SnSi3Ge4 (P-43m, #215), neutral Ge vacancy, 32-atom cell, chemical potentials of the pure elements by DFT-LDA => ΔE_f 2.08 eV
tellurium-I, neutral single vacancy, 27-atom cell, chemical potentials of the pure elements by DFT-LDA (remark: doubtful: it includes the strain energy of another functional's geometry) => ΔE_f 0.81 eV; vs experiment: Te (P3121): vacancy formation energy = 0.8 eV (single crystal, approximate, from quenched-in acceptor concentration attributed to vacancies, quenching)
AlGaN2 (Pmc21, #26), neutral N vacancy (site 2 of 2), 32-atom cell, chemical potentials of the pure elements by MACE-MPA-0 (machine-learned potential) => ΔE_f 4.28 eV
Ca3Ag3P2As (P31m), neutral Ca vacancy, 27-atom cell, from the pure elements by PET-OMAD-S+D3(BJ) (machine-learned potential) => ΔE_f 3.97 eV
titanium dioxide (P6222, #180), neutral O vacancy, supercell size: 27 atoms, chemical potential limit: O-rich by r²SCAN (remark: doubtful: it includes the strain energy of another functional's geometry) => ΔE_f 6.10 eV
Ti2ZrSr3O9 (P-3m1, #164), neutral Sr vacancy (site 2 of 2), 30-atom cell, chemical potentials of the pure elements by revTPSS (remark: doubtful: it includes the strain energy of another functional's geometry) => ΔE_f 8.81 eV
Hf2Ge (I4/mcm, #140), neutral O interstitial defect, supercell size: 24 atoms, chemical potential limit: Hf-rich by MACE-MPA-0 (machine-learned potential) => ΔE_f -4.43 eV
TaMoS4 (P-6m2), neutral S vacancy (next to 3 Ta), 24-atom cell, from the pure elements by PBE+D3(BJ) => ΔE_f 3.15 eV
MoWSe3Te (P3m1, #156), neutral Mo vacancy (next to 3 Se and 3 Te), 36-atom cell, chemical potentials of the pure elements by vdW-DF (remark: doubtful: it includes the strain energy of another functional's geometry) => ΔE_f 3.07 eV
In2Zn2CdO6 (R3m, #160), neutral antisite In on the Cd sublattice, 44-atom cell, chemical potentials of the pure elements by r²SCAN => ΔE_f -0.76 eV
GaLi2 (Cmcm, #63), neutral Li vacancy (14-fold site), supercell size: 36 atoms, chemical potential limit: Ga-rich by PET-OMat-S (machine-learned potential) => ΔE_f 0.23 eV
AlInPSb (P3m1, #156), neutral antisite P on the Al sublattice, 36-atom cell, chemical potentials of the pure elements by LAK (remark: doubtful: it includes the strain energy of another functional's geometry) => ΔE_f 2.44 eV
GaInSb2 (P3m1), neutral In-on-Ga antisite, 36-atom cell, from the pure elements by DFT-LDA => ΔE_f -0.01 eV
AlGaP2 (P3m1, #156), neutral P vacancy (next to 1 Al and 3 Ga), 36-atom cell, chemical potentials of the pure elements by r²SCAN (remark: doubtful) => ΔE_f 3.95 eV
NaTiO2 (R3m), neutral O vacancy (3-fold site), 28-atom cell, from the pure elements by GGA-PBEsol => ΔE_f 5.92 eV
V6WN7 (R-3, #148), neutral interstitial N, 28-atom cell, chemical potentials of the pure elements by r2SCAN+SOC (remark: doubtful: it includes the strain energy of another functional's geometry) => ΔE_f 4.02 eV